[r2SCAN meta-GGA] Zn4SiGe3N8 (space group P1), +1.2% uniaxial strain along [010]: harmonic average of the effective mass of holes over crystal directions = 1.242 mₑ, E_strain = 1.037 meV/atom, uniaxial normal stress (compression negative) = 2.389 GPa
[r2SCAN meta-GGA] SnSi3O8 (space group #143), P = 1.5 GPa: harmonic average of the effective mass of holes over crystal directions = 2.329 mₑ
[DFT (PBEsol)] Ba3SrZr2Pb2O12 (space group I4mm) (remark: doubtful): harmonic average of the effective mass of holes over crystal directions = 0.764 mₑ
[PBE+D3(BJ)] In5Ga3Se6S2 (space group #156), -1.6% uniaxial strain parallel to [0001]: harmonic average of the effective mass of holes over crystal directions = 0.157 mₑ, E_strain = 0.881 meV/atom, uniaxial normal stress (compression negative) = -0.634 GPa